ScNbO4 (scandium niobate) in Pnc2 | r2SCAN meta-GGA | ω_max(Γ) without LO-TO splitting 844 cm^-1 | Raman shift of the strongest line from 120 to 400 cm⁻¹ 298 cm^-1 | dS/dΩ of the strongest Raman line within 120–400 cm⁻¹ 112.2 10⁻⁹ per cm and steradian | total Raman scattering efficiency in the 120–400 cm⁻¹ range (excluding LO modes) 562.8 10⁻⁹ per cm and steradian | fraction of the full spectrum's integrated Raman intensity due to the strongest line from 120 to 400 cm⁻¹ 7 %
LaIrBeH2 in P63/mmc | r2SCAN meta-GGA | ω_max(Γ) without LO-TO splitting 1982 cm^-1 | lowest optical phonon frequency 73 cm^-1 | frequency of H vibrating in phase with its periodic images 1282 cm^-1
LiTi4Si4 in Pm | r2SCAN meta-GGA | ω_max(Γ) without LO-TO splitting 548 cm^-1 | lowest optical phonon frequency 148 cm^-1 | RMS phonon frequency 303 cm^-1
InPS4 in I-4 | r²SCAN+rVV10 | ω_max(Γ) without LO-TO splitting 550 cm^-1 | Raman shift of the strongest line from 120 to 400 cm⁻¹ 273 cm^-1 | dS/dΩ of the strongest Raman line within 120–400 cm⁻¹ 2214.6 10⁻⁹ per cm and steradian | total Raman scattering efficiency in the 120–400 cm⁻¹ range (excluding LO modes) 3592.0 10⁻⁹ per cm and steradian | fraction of the full spectrum's integrated Raman intensity due to the strongest line from 120 to 400 cm⁻¹ 47 %
HgCl2 in Pnma | r²SCAN+rVV10 | ω_max(Γ) without LO-TO splitting 373 cm^-1 | Raman shift of the strongest line from 120 to 400 cm⁻¹ 304 cm^-1 | dS/dΩ of the strongest Raman line within 120–400 cm⁻¹ 1185.0 10⁻⁹ per cm and steradian | total Raman scattering efficiency in the 120–400 cm⁻¹ range (excluding LO modes) 1776.1 10⁻⁹ per cm and steradian | fraction of the full spectrum's integrated Raman intensity due to the strongest line from 120 to 400 cm⁻¹ 52 %
Li2CaY4Cu3 in P4/mmm | r2SCAN meta-GGA | ω_max(Γ) without LO-TO splitting 314 cm^-1 | lowest optical phonon frequency 38 cm^-1 | frequency of Ca vibrating in phase with its periodic images 98 cm^-1
CdCl2-type cadmium bromide | r²SCAN+D4 | ω_max(Γ) without LO-TO splitting 163 cm^-1 | wavenumber of the most intense Raman band 147 cm^-1 | dS/dΩ of the strongest Raman line with ω > 50 cm⁻¹ 505.1 10⁻⁹ per cm and steradian | differential Raman cross-section per unit volume summed over all non-LO lines above 50 cm⁻¹ 744.6 10⁻⁹ per cm and steradian | area fraction of the most intense Raman band among all bands above 50 cm⁻¹ (excluding longitudinal modes) 68 %
LiBF4 in Pnma, window: 50 320 | r2SCAN meta-GGA | ω_max(Γ) without LO-TO splitting 1154 cm^-1